DFT results

ωB97M-V//ωB97X-D3(BJ) predicts that the ionizing collision of an electron with a free AlFBr$_2$ molecule producing AlBr$_2$ + F⁺ + 2e (remark: not checked against measurements) has a 0 K thermochemical limit for the reaction of 23.97 eV.

r²SCAN-D4//ωB97X-D3(BJ) predicts that the BBr(SH) + Br⁻ channel of DEA to gaseous BBr$_2$(SH) (remark: not checked against measurements) has a 0 K thermochemical limit for the reaction of 0.78 eV.

CCSD(T)//ωB97X-D3(BJ) predicts that the gas-phase dissociative ionization e⁻ + Si(NEt2) → Si⁺ + NEt2 + 2 e⁻ (remark: not checked against measurements) has a 0 K thermochemical limit for the reaction of 12.02 eV.

ωB97M-V//ωB97X-D3(BJ) gives dissociative electron attachment to gas-phase BF producing B⁻ and F (remark: not checked against measurements) a 0 K thermochemical limit for the reaction of 7.56 eV.